{"formula": "monoclinic Ba₄SrCaO₆", "sg": "C2/m", "xc": "r2SCAN meta-GGA", "remark": "doubtful: the cell and its end members may not have kept one structure", "energy of mixing ΔE_mix (reference states: Ba₂SrO₃ and Ba₂CaO₃, both in space group Immm) [meV atom⁻¹]": 2.572}